First-principles data

| crystal | symmetry | functional | mean atomic volume [Å3/atom] |
|---|---|---|---|
| alpha-RbN3 | I4/mcm | DFT-r2SCAN | 18.6 |